Calculated properties

Compound & Case & Theory & Remark & Result \\
\hline
a-InGaZnO$_{4}$ obtained at a quenching rate of 3 K ps⁻¹ & O atom (neighbours Ga at 2.02 Å (which has 5 O), In at 2.12 Å (5 O), In at 2.18 Å (6 O), Zn at 2.20 Å (5 O)), non-defective cell, melt-quench realization 3, spectrum broadened by 1 eV, photon energies calibrated using the experimental ZnO peak & r2SCAN with half a core hole & not checked against measurements; a learned potential made the glass & peak cross-section of the O K-edge absorption (1st of 4 peaks) 1.01 Mb; peak cross-section of the O K-edge absorption (2nd of 4 peaks) 0.89 Mb; peak cross-section of the O K-edge absorption (3rd of 4 peaks) 0.87 Mb; peak cross-section of the O K-edge absorption (4th of 4 peaks) 1.13 Mb \\
amorphous SiO2 with 4.1 OH per nm² & reaction O-H* + PH2(tBu) → O-PH(tBu)* + H2 (PH2(tBu) = (tert-butyl)phosphine), 1.45 nm² cell, gas at 10 Pa & transition-state theory on r2SCAN+rVV10 & this method missed its lab check on sticking probabilities; one patch of a glass that a learned potential made; the slab has a lower form; with estimated vibrations & Arrhenius activation energy of the reaction from the adsorbed state (250 °C) 2.74 eV; log10 of the prefactor of the reaction from the adsorbed state in s⁻¹ (250 °C) 11.2; log10 of the rate constant of the reaction from the adsorbed state in s⁻¹ (250 °C) -15.2; log10 of the reverse rate constant in s⁻¹ (250 °C) -9.5; log10 of the reaction probability per collision (250 °C) -24.9 \\